1. alpha-quartz silica, K$_\text{i}$-C$_\text{O}$ pair, total magnetic moment 1 μB for q = +2 and 2 μB for q = +1, metastable configuration at q = +1: DFT-r2SCAN (remark: it has rearranged away from the named sites; a lower electronic state was found; one vibration describes it poorly; such values missed their lab check) effective vibrational energy ħΩ of the charge +2 state along the +2/+1 configuration coordinate 43 meV, Huang–Rhys factor on the q = +1 potential energy surface, starting from the q = +2 structure 200, effective vibrational energy ħΩ of the charge +1 state along the +2/+1 configuration coordinate 21 meV, luminescence band width at 0 K for capture of an electron by the defect with charge +2 0.69 eV